First-principles data

When Pt8Ir2Te3Se17 (Pm) is calculated with DFT (r2SCAN), the net magnetic moment is 0.00 μB/atom.
We ran DFT (r2SCAN) on Cs₃GaS₃ (C2/m) and found that its volume is 35.5 Å³/atom.
When KPb2F5 (P21/c) (element: F) is calculated with PET-MAD, harmonic, on a structure that the potential relaxed and DFT didn't, the lowest optical phonon at Γ (negative if imaginary) by a learned potential is 19 cm⁻¹, the highest phonon at Γ without the LO shift by a learned potential is 333 cm⁻¹, the lowest phonon among the waves that double the cell (negative if imaginary) by a learned potential is 23 cm⁻¹, the most imaginary phonon (negative, or 0 if there is none) by a learned potential is 0 cm⁻¹, the top of the phonon spectrum by a learned potential is 357 cm⁻¹ and the mean phonon frequency by a learned potential is 150 cm⁻¹.
When Be₂B₃C₂N₇ (P1) is calculated with hybrid DFT (HSE06), the calculated band gap is 5.60 eV.